Simulation summary

We ran HSE06 on SrLaO$_{2}$I (space group Cmcm) and found that its theoretical band gap is 4.6 eV.
We ran r2SCAN on TiAl$_{2}$ (space group P4/mmm) and found that its formation energy is -0.4 eV per atom.
When La$_{2}$CrO$_{2}$Br$_{4}$ (space group P2$_{1}$) is calculated with r2SCAN+U, the largest atomic moment is 3.04 μB, the magnetisation is 0.00 T and the lead of parallel spins over the best other order is -0.8 meV per magnetic atom.
When NdAlO3 (space group R-3c) is calculated with PBE (remark: 4f moments left out), the magnetic moment is 0.0 μB per atom.
When KLa$_{3}$GeS$_{3}$ (space group R3m) is calculated with r2SCAN+rVV10, the volume is 29 Å³ per atom.
We ran r2SCAN on La$_{6}$OsInGe (space group Immm) and found that its density is 7.07 g/cm³, its cohesive energy is 4.68 eV/atom and its states at Fermi level is 0.85 per eV per atom.
We ran r2SCAN+rVV10 on NaAuTe4 (space group P2/c) and found that its theoretical band gap is 0.6 eV.
When HfTc2Sb (space group Fm-3m) is calculated with r2SCAN+rVV10, the density is 12.39 g/cm³, the cohesive energy is 6.08 eV/atom and the states at Fermi level is 0.57 per eV per atom.